PBEsol+D3(BJ) predicts that BeCuGaS3 in Cm (using the BeCuGaSe3 cell parameters) has a calculated smallest direct gap of 0.639 eV.